| Formula | Space group | Case | Method | Density of states within about 0.2 eV of the Fermi energy [states/eV per atom] | Spin polarization ratio near the Fermi energy [%] | Maximum site-projected spin moment [μB] |
|---|---|---|---|---|---|---|
| Fe1 Mn1 Se2 | P-4m2, no. 115 | uniaxial [001] strain of +3%, laterally clamped | HSE06+D3(BJ) | 0.224 | 91.63 | 3.977 |